DFT results

titanium indium carbide (Ti2InC) (space group P63/mmc, #194) | r²SCAN with the coupling to phonons | r2SCAN Sommerfeld coefficient 2.97 mJ/(mol K²)
titanium indium boride (Ti2InB2) (space group P-6m2, #187) | r²SCAN with the coupling to phonons | r2SCAN Sommerfeld coefficient 3.51 mJ/(mol K²)
cesium nickel phosphide (CsNi2P2) (space group I4/mmm, #139) | r²SCAN with the coupling to phonons | r2SCAN Sommerfeld coefficient 7.60 mJ/(mol K²)
B4CN2 (space group Imma, #74) | r²SCAN with the coupling to phonons | r2SCAN Sommerfeld coefficient 1.48 mJ/(mol K²)
intermetallic ZrPd2Be3 (space group P6/mmm, #191) | r²SCAN with the coupling to phonons | r2SCAN Sommerfeld coefficient 23.47 mJ/(mol K²)
Nb5C4N (space group P-6m2) | r²SCAN with the coupling to phonons | r2SCAN Sommerfeld coefficient 11.06 mJ/(mol K²)
indium sulfide (In11S16) (space group R-3m, #166) | r²SCAN with the coupling to phonons | r2SCAN Sommerfeld coefficient 2.73 mJ/(mol K²)
V6SiAs (space group F4132) | r²SCAN with the coupling to phonons | r2SCAN Sommerfeld coefficient 38.36 mJ/(mol K²)
Pd4BH2 (space group Cmmm, #65) | r²SCAN with the coupling to phonons | r2SCAN Sommerfeld coefficient 4.49 mJ/(mol K²)
scandium platinum silicide (ScPtSi) (space group Pnma, #62) | r²SCAN with the coupling to phonons | r2SCAN Sommerfeld coefficient 3.45 mJ/(mol K²)
hafnium tantalum carbide (HfTa5C5) (space group C2/m, #12) | r²SCAN with the coupling to phonons | r2SCAN Sommerfeld coefficient 10.54 mJ/(mol K²)
scandium nitride (Sc6N5) (space group C2/m, #12) | r²SCAN with the coupling to phonons | r2SCAN Sommerfeld coefficient 6.10 mJ/(mol K²)
zirconium lead telluride (Zr6PbTe) (space group Pm-3, #200) | r²SCAN with the coupling to phonons | r2SCAN Sommerfeld coefficient 59.40 mJ/(mol K²)
Ac3ThBi4 (space group Cmmm) | r²SCAN with the coupling to phonons | r2SCAN Sommerfeld coefficient 7.01 mJ/(mol K²)
intermetallic NdZn3Pb (space group I4mm, #107) | r²SCAN with the coupling to phonons | r2SCAN Sommerfeld coefficient 3.90 mJ/(mol K²)
titanium niobium carbide (Ti3NbC4) (space group I4/mmm, #139) | r²SCAN with the coupling to phonons | r2SCAN Sommerfeld coefficient 6.18 mJ/(mol K²)
Ti6SiC4 (space group Cmcm, #63) | r²SCAN with the coupling to phonons | r2SCAN Sommerfeld coefficient 9.82 mJ/(mol K²)
hafnium beryllium carbide (Hf3Be4C5) (space group R-3m, #166) | r²SCAN with the coupling to phonons | r2SCAN Sommerfeld coefficient 2.70 mJ/(mol K²)
copper tin germanide (Cu4Sn3Ge) (space group P-6m2, #187) | r²SCAN with the coupling to phonons | r2SCAN Sommerfeld coefficient 8.70 mJ/(mol K²)
intermetallic Ac3Pd4 (space group R-3, #148) | r²SCAN with the coupling to phonons | r2SCAN Sommerfeld coefficient 12.36 mJ/(mol K²)
tantalum technetium germanide (Ta2Tc5Ge2) (space group P3m1, #156) | r²SCAN with the coupling to phonons | r2SCAN Sommerfeld coefficient 5.92 mJ/(mol K²)
Zr6TiN6H2 (space group R-3m) | r²SCAN with the coupling to phonons | r2SCAN Sommerfeld coefficient 9.20 mJ/(mol K²)
magnesium titanium boride (MgTiB4) (space group P6/mmm, #191) | r²SCAN with the coupling to phonons | r2SCAN Sommerfeld coefficient 2.39 mJ/(mol K²)